Calculated properties

According to PBEsol, the band of the bend of SH bonded to Ge (4 modes per cell) on fully passivated Ge(100)-2×1 with one SH on each dimer atom along one side of the row and one H on each along the other (1.3 nm² cell) (remark: not checked against measurements) has a surface-normal component of the infrared intensity per cell of 1.3 km/mol. According to r2SCAN+rVV10, the band of the rock of CH3 bonded to C (the 2nd highest in wavenumber of 4 such; 3 modes per cell) at the reacting site after the step N-H* + Hf(NEtMe)4 → N-Hf(NEtMe)3* + HNEtMe on α-cristobalite SiO2(101) surface with 4.9 NH2/nm² (1.6 nm² cell) (remark: not checked against measurements; one of several forms of this termination; the product may have lower forms) has a surface-normal component of the infrared intensity per cell of 6.6 km/mol. At the r2SCAN+rVV10 level, the band of the O-H stretch of weakly hydrogen-bonded OH bonded to two Al and Hf (2 modes per cell) at the reacting site after the step O-H* + O-HfCl3* → (O)2HfCl2* + HCl (earlier: HfCl4 binds at O-H and loses Cl as HCl) on α-Al2O3(0001) (hydroxylated, bridging OH: 15.3 nm⁻²) (1.4 nm² cell) (remark: not checked against measurements; the product may have lower forms) shows a surface-normal component of the infrared intensity per cell of 45 km/mol. At the rev-vdW-DF2 level, the band of the symmetric N-H stretch of NH2 bonded to Si (4 modes per cell) on fully passivated Si(100)-2×1 with one NH2 on each dimer atom along one side of the row and one H on each along the other (1.2 nm² cell) (remark: not checked against measurements) shows a surface-normal component of the infrared intensity per cell of 12 km/mol. According to rev-vdW-DF2, the band of the bend of OH bonded to two Hf (mixed with the antisymmetric Hf-O stretch of O bonded to three Hf; the 3rd highest in wavenumber of 5 such; one mode per cell) at the reacting site after the step O-HfCl3* + H2O → O-HfCl2(OH)* + HCl (earlier: HfCl4 binds at O-H and loses Cl as HCl) on hydroxylated monoclinic HfO2(-111), with 2.3 terminal OH and 2.3 bridging OH per nm² (1.3 nm² cell) (remark: not checked against measurements; the product may have lower forms) has a surface-normal component of the infrared intensity per cell of 0.8 km/mol. According to rev-vdW-DF2, the band of the antisymmetric Si-N stretch of NH bonded to two Si (mixed with the bend of NH bonded to two Si; one mode per cell) at the reacting site before the step N-H* + MoF6 → N-MoF5* + HF on β-Si3N4(0001) with 6.0 NH2 and 6.0 NH per nm² (1.5 nm² cell) (remark: not checked against measurements; less sure, as it couples to atoms that were held) has a surface-normal component of the infrared intensity per cell of 3.5 km/mol. According to PBEsol, the band of the rock of CH2 bonded to C and N (mixed with the rock of CH3 bonded to C; rock of CH3 bonded to N; the higher in wavenumber of 2 such; one mode per cell) at the reacting site after the step N-H* + Hf(NEtMe)4 → N-Hf(NEtMe)3* + HNEtMe on AlN(10-10) with NH2 and H coadsorbed one per site on all first-layer Al and N atoms respectively (0.9 nm² cell) (remark: not checked against measurements; the product may have lower forms; rough, from few k-points) has an IR intensity per cell summed over both in-plane directions of 12 km/mol. According to PBEsol, the band of the symmetric N-H stretch of weakly hydrogen-bonded NH2 bonded to Ga (6 modes per cell) on GaN(10-10), with one NH2 on each top Ga and one H on each top N (1.0 nm² cell) (remark: not checked against measurements) has a surface-normal component of the infrared intensity per cell of 0.0 km/mol.